Computed values

We ran r²SCAN on the Yb-Pd-Pb compound YbPdPb (P-62m) and found that its c is 3.779 Å.
We ran AM05 on the (110) surface of Ti4Ta2C5 (C2/m) (4.4 Å film) and found that its electronic density of states near the Fermi level (within about 0.2 eV) is 0.587 states/eV per atom.
We ran r2SCAN-L on SrIrSi (P4/nmm) (remark: doubtful: it includes the strain energy of another functional's geometry) and found that its formation energy is -0.75 eV atom⁻¹.
When the neutral H interstitial in hafnium antimonide (Hf5Sb3) (Fmmm) (32-atom cell, Hf-rich growth conditions) is calculated with optPBE-vdW (remark: doubtful: it includes the strain energy of another functional's geometry), the defect formation enthalpy ΔHf is -0.53 eV.
We ran LDA on As2 La3 P1 (001) (Immm) (6.4 Å thin film) and found that its electronic density of states near the Fermi level (within about 0.2 eV) is 0.598 states/eV per atom.
When a neutral Au vacancy defect in Au1 La1 O1 S1 (Cmme) (32-atom supercell) is calculated with LDA, the calculated maximum bandgap in the neighbourhood of the Fermi energy is 1.156 eV and the calculated gap between the highest occupied and lowest unoccupied levels is 0.000 eV.
We ran r²SCAN on a Se atom occupying an I lattice site in Br3 Cu2 Hg1 I1 (P1) (1 of 5 replaced) and found that its unit-cell edge length a is 5.977 Å, its lattice constant b is 5.913 Å, its c is 6.972 Å, its doped-site bond distance d_avg, averaged over the 3 nearest neighbours is 2.369 Å and its volume change per atom is -1.771 %.
We ran GGA-PBEsol on strontium magnesium gold silicide (Sr2MgAu4Si3) (P-4m2) and found that its electronic density of states near the Fermi level (within about 0.4 eV) is 0.385 states/eV per atom.
When Hg substituting for Li in Li2O (Fm-3m) (1 in 32) is calculated with GGA-PBEsol, the cell spin magnetic moment is 1 μB and the highest spin magnetic moment among all atomic sites is 0.129 μB.
We ran PET-MAD-S 1.6 (machine-learned potential) on B1 Ba1 N3 Pb1 Sr1 (I4/mmm) and found that its largest normal-mode wavenumber at the simulation cell's Brillouin-zone center is 1637 cm-1.
When a neutral Rb vacancy defect in Rb-Na-Au-Bi compound RbNa2Au3Bi2 (R-3m) (32 atoms per supercell, pure elements as reference) is calculated with HSE (remark: doubtful: it includes the strain energy of another functional's geometry), the defect formation enthalpy ΔHf is 1.94 eV.
When a (110) slab of Ti-Ta compound TiTa2 (I4/mmm) (13.9 Å thin film) is calculated with r2SCAN+SOC, the electronic density of states near the Fermi level (within about 0.2 eV) is 1.516 states/eV per atom.
When a (001) slab of rhodium boride (Rh2B) (Pnnm) (9.4 Å thin film) is calculated with BLYP, the workfunction is 4.78 eV.
We ran HSE on a Nb atom occupying an Al lattice site in D019 Ti3Al (1 of 6 replaced) (remark: doubtful: it includes the strain energy of another functional's geometry) and found that its substitutional energy is 1.92 eV.
When SnGe3S2Se2 (R3m) is calculated with PET-OMat-S (machine-learned potential), the B0 is 34 GPa.
We ran r²SCAN on a (110) slab of Ti-V-Rh-Ga compound TiVRhGa (F-43m) (8.6 Å thin film) and found that its average nearest-neighbour interatomic distance is 2.561 Å, its film thickness measured between the outermost atomic centers is 6.727 Å and its minimum interatomic distance is 2.479 Å.
When a neutral Te vacancy in K2ZnTe2 (C2/c) (30-atom cell, from the pure elements) is calculated with optB88-vdW (remark: doubtful: it includes the strain energy of another functional's geometry), the defect formation enthalpy ΔHf is 2.60 eV.
We ran r²SCAN on a Pt atom occupying a Ni lattice site (site 2 of 3) in barium nickel oxide (Ba6Ni5O15) (R32) (1 of 5 replaced) and found that its calculated maximum bandgap in the neighbourhood of the Fermi energy is 0.680 eV and its calculated gap between the highest occupied and lowest unoccupied levels is 0.680 eV.
We ran r2SCANh on a Te atom occupying a Cl lattice site (site 2 of 2) in ordered AgCl0.75Br0.25 (I-42m) (1 of 12 replaced) and found that its calculated maximum bandgap in the neighbourhood of the Fermi energy is 1.389 eV, its calculated gap between the highest occupied and lowest unoccupied levels is 0.000 eV and its highest spin magnetic moment among all atomic sites is 0.319 μB.
We ran GGA-PBEsol on RuCo4Al2Si3 (Amm2) and found that its formation energy is -0.64 eV atom⁻¹.
When ordered Sn0.75Si0.25O2 (P3m1) is calculated with MS2 (remark: doubtful: the cell and its end members may not have kept one structure), the alloy formation enthalpy from the P63/mmc parent compounds SiO2 and SnO2 is 49.76 meV atom⁻¹.
When the (11-20) surface of CdGeTeO6 (P312) (7.6 Å film) is calculated with r²SCAN, the surface energy γ is 1.48 J/m^2.
We ran PBEsol+DMFT on ThCr2Si2-type TbFe2Ge2 (100) (I4/mmm) (5.9 Å thin film) (remark: 4f levels left out) and found that its calculated E_gap is 0.00 eV.
When aluminum bismuth sulfide (AlBiS2) (C2/m) is calculated with rVV10 (remark: doubtful), the electronic density of states near the Fermi level (within about 0.4 eV) is 0.134 states/eV per atom.